Calculated properties

| compound | case | functional | remark | transition level above valence band of amorphous In2O3 (+6/+5) [eV] |
|---|---|---|---|---|
| near-interface C_O in an a-HfO₂/a-In₂O₃ stack | 6.4 Å into the a-In₂O₃ from interface 1 | HISS | one site in one model; one charge is only metastable; includes a wider rearrangement of the stack; a lower state of another sort isn't counted; an unsure charge correction; the same calculation in HSE06 missed its lab check | 4.94 |